* Zr6Co4AgAu in I4/mmm: HSE06 (remark: doubtful: it includes the strain energy of another functional's geometry) enthalpy of mixing ΔH_mix from the P4/mmm end members Zr3Co2Au and Zr3Co2Ag 189.0 meV atom⁻¹